Computed values

V2MoCr intermetallic (Fm-3m, No. 225), (110)-oriented surface, film 12.6 angstroms in thickness
functional: r²SCAN
work function: 4.74 eV

Sr4RhAg intermetallic, (010)-oriented slab, thickness ≈ 14 Å, indices referred to the ordered cell
functional: HSEsol
work function: 2.65 eV

(11-20) Ti3VC2P2 surface (P3m1, No. 156), film 4.7 angstroms in thickness
functional: HSE
work function: 4.16 eV

Sc6As5Se (C2/m), (010) surface, 17.2 Å film
functional: LDA
work function: 3.97 eV

zirconium tantalum germanide (Zr2TaGe6) (C222, No. 21), (001)-oriented surface, film 6.9 angstroms in thickness
functional: HSE
work function: 3.82 eV

Sc3CoIn2 intermetallic (P4/mmm, No. 123), (110)-oriented surface, film 9.0 angstroms in thickness
functional: GGA-PBEsol
work function: 3.90 eV

Sc2Cu2Sn intermetallic (P4/mbm, No. 127), (100)-oriented surface, film 3.5 angstroms in thickness
functional: r²SCAN
work function: 3.66 eV

NbRhNi2 intermetallic (Pmmn, No. 59), (001)-oriented surface, film 9.2 angstroms in thickness
functional: r²SCAN
work function: 4.57 eV

Ir2ZnAl, (110) film, about 13 Å thick, with Cu for the outermost Ir
functional: GGA-PBEsol
work function: 4.77 eV

ZrGa2Al3 intermetallic (C2/c, No. 15), (001)-oriented surface, film 15.6 angstroms in thickness
functional: GGA-PBEsol
work function: 4.10 eV

(100) Zr6B2CS3 surface (C2/m, No. 12), film 22.5 angstroms in thickness
functional: r²SCAN
work function: 3.56 eV

TiSTe (R-3m), sheet, 3 layers
functional: optB88-vdW
remark: doubtful
work function: 4.83 eV